Computed values

Formula	Symmetry	Method	Result
C$_{19}$H$_{14}$NOPS	#2	r2SCAN+rVV10	shortest C–H bond length 1.08 angstrom; shortest C–N bond length 1.30 angstrom; smallest carbon–carbon separation d$_{min}$ 1.38 angstrom; shortest P–O bond length 1.49 angstrom; shortest C–S bond length 1.73 angstrom
C$_6$H$_7$BrO$_4$	#2	r2SCAN+rVV10	V$_{zz}$ at the Br nucleus 77.3 ×10²¹ V/m²; asymmetry parameter of the electric field gradient at Br 0.06; absolute value of the nuclear quadrupole coupling constant of bromine 577 MHz; max. NQR freq. (Br) 289 MHz